DFT results

NdRhTe (space group F-43m), temperature: 300, mass of: Rh, mass: 192.2 by Boltzmann equation in PET-OMat, on a structure that the potential relaxed and DFT didn't, with Rh's mass set to 192.2 → mean lattice thermal conductivity at 300 K by the Boltzmann equation in a learned potential, with one element's mass changed 1.70 W/(m K), lattice thermal conductivity in its best direction at 300 K by the Boltzmann equation in a learned potential, with one element's mass changed 1.70 W/(m K), lattice thermal conductivity in its worst direction at 300 K by the Boltzmann equation in a learned potential, with one element's mass changed 1.70 W/(m K), ratio of the best direction's lattice thermal conductivity to the worst's at 300 K by the Boltzmann equation in a learned potential, with one element's mass changed 1.00, mean lattice thermal conductivity with one isotope of each element at 300 K by the Boltzmann equation in a learned potential, with one element's mass changed 1.73 W/(m K), mean width of the phonons, as a share of their frequency, at 300 K by the Boltzmann equation in a learned potential, with one element's mass changed 2.97 %
Cs3H2I (space group P-3m1), (01-12) surface by r²SCAN+rVV10 → ionization energy 3.97 eV
RbLuYSbO6 (space group C2) by r2SCAN → volume 16.4 Å³ per atom
Ni2FeO4 (space group Imma) by r2SCAN → calculated band gap 0.00 eV
Rb4CaP (space group P4/nmm) by r2SCAN → formation energy -0.47 eV per atom
post-perovskite calcium tin oxide by HSE06 → calculated band gap 4.33 eV; vs experiment: CaSnO3 (perovskite, Pnma): optical gap = 4.44 eV
CuCoSe2S2 (space group P2_1/c) by r2SCAN (remark: the magnetic order is undecided) → largest atomic moment 0.67 μB, magnetisation 0.04 T, size of the spin polarisation at Fermi level 51 %, lead of parallel spins over the best other order 2 meV per magnetic atom
DyNi4B (space group P6/mmm) by r2SCAN → density 9.36 g/cm³, energy above competing phases -22 meV/atom, states at Fermi level 0.36 per eV per atom
Si2ON2 (space group Cmc21) by HSE06 → calculated band gap 6.60 eV
Nb2BAs (space group P6_3/mmc) by r2SCAN → volume 14.9 Å³ per atom
DyInI3Br (space group P2_1/c) by r²SCAN+rVV10 → formation energy -1.33 eV per atom
CdSnP14 (space group Pnma) by r2SCAN → shear modulus 17 GPa, Young's modulus 42 GPa
Ta3N (space group R-3c) by Meep, on r²SCAN → wire-grid extinction ratio at 365 nm 33.9 dB, wire-grid transmittance at 365 nm 65 %
CrIrTeO6 (space group P4_2nm), temperature: 300 by Boltzmann equation in r²SCAN (remark: without scattering by spins) → mean lattice thermal conductivity in r2SCAN at 300 K 19.3 W/(m K), lattice thermal conductivity in its worst direction at 300 K by the Boltzmann equation in r2SCAN 17.68 W/(m K), ratio of the best direction's lattice thermal conductivity to the worst's at 300 K by the Boltzmann equation in r2SCAN 1.27
LiYH4 (space group I4_1/a), (123) surface by r2SCAN → surface energy 0.69 J/m²
MgHg2CdS4 (space group I-42m) by r²SCAN+rVV10 → shear modulus 15 GPa, Young's modulus 42 GPa